Computed values

r2SCAN+rVV10 gives a free-standing (011) film of 8 cation layers cut from polar orthorhombic (Pca21) HfO2 (polar axis c, at -3% biaxial strain, with 1 × (OH⁻ added on the positive face and H⁺ added on the negative face) per 35 Å² cell) (remark: not checked against measurements) an in-plane stress along the cell's 5.07 Å edge (of the equally strained bulk crystal, positive if tensile) of -14.53 GPa, an in-plane stress perpendicular to the cell's 5.07 Å edge (of the equally strained bulk crystal, positive if tensile) of -12.15 GPa and an in-plane shear stress magnitude along the cell's 5.07 Å edge (of the equally strained bulk crystal) of 0.01 GPa.
r2SCAN+rVV10 gives an unsupported w-AlN(11-20) film (P6_3mc, 10 cation layers) (at +2% biaxial strain, bare) (remark: not checked against measurements) an in-plane stress along the cell's 5.07 Å edge (of the equally strained bulk crystal, positive if tensile) of 8.53 GPa, an in-plane stress perpendicular to the cell's 5.07 Å edge (of the equally strained bulk crystal, positive if tensile) of 8.62 GPa, an in-plane shear stress magnitude along the cell's 5.07 Å edge (of the equally strained bulk crystal) of 0.00 GPa, a surface stress along the cell's 5.07 Å edge (positive if tensile) of -1.46 N/m, a surface stress perpendicular to the cell's 5.07 Å edge (positive if tensile) of -1.68 N/m and a magnitude of the shear surface stress along the cell's 5.07 Å edge of 0.00 N/m.